Computed values

According to LDA, rhombohedral Co$_{3}$Ge$_{2}$ [R$\bar{3}$m] has a density of states within about 0.2 eV of the Fermi level of 1.073 states/eV per atom, a spin polarisation near the Fermi level of -46.78 % and a largest spin moment on one atom of 0.360 μB. According to LDA, Ni$_{\mathrm{Rh}}$ in orthorhombic RhMnSi [Pnma] (12.5% Ni doping) has a density of states within about 0.4 eV of the Fermi level of 0.638 states/eV per atom, a spin polarisation near the Fermi level of -25.11 %, a net spin moment of the cell of 24.88 μB and a largest spin moment on one atom of 3.187 μB. At the PBEsol+DMFT level, a hexagonal Sn$_{2}$In$_{3}$RhSc$_{3}$(10$\bar{1}$0) slab [P$\bar{6}$2m] (film 6.3 angstroms in thickness) shows a largest lasting moment of a d shell in the paramagnet of 0.041 μB, a largest instantaneous moment of a d shell of 1.179 μB and a mass enhancement of the quasiparticles of 1.010. At the TM level, Bi$_{\mathrm{S}}$ (site 3 of 3) in monoclinic hafnium trisulfide (HfS$_{3}$) [P2$_{1}$/m] (sublattice concentration 1/24) (remark: doubtful: it includes the strain energy of another functional's geometry) shows a substitution energy of 4.22 eV. According to PET-OMat-S (machine-learned potential), Ta$_{\mathrm{Al}}$ in cubic aluminum antimonide (AlSb) [F$\bar{4}$3m] (sublattice concentration 1/27) has a substitution energy of 2.91 eV. At the HSE06 level, Si$_{\mathrm{C}}$ in hexagonal Y$_{2}$CSe [P6$_{3}$/mmc] (sublattice concentration 1/8) shows a computed widest gap near the Fermi level of 0.230 eV and a computed gap between filled and empty levels of 0.230 eV. According to PBEsol, Ge3Si2C [P3m1] has a density of states within about 0.2 eV of the Fermi level of 0.105 states/eV per atom, a shear modulus (Hill average) of 57.49 GPa, a Young's modulus (Hill average) of 142.8 GPa, an elastic constant C11 of 162.3 GPa, an elastic constant C12 of 53.97 GPa and an elastic constant C13 of 45.90 GPa. According to r2SCAN+SOC, rhombohedral WTi$_{2}$C$_{2}$ [R3m] (remark: doubtful: it includes the strain energy of another functional's geometry) has an energy of formation of -0.76 eV/atom.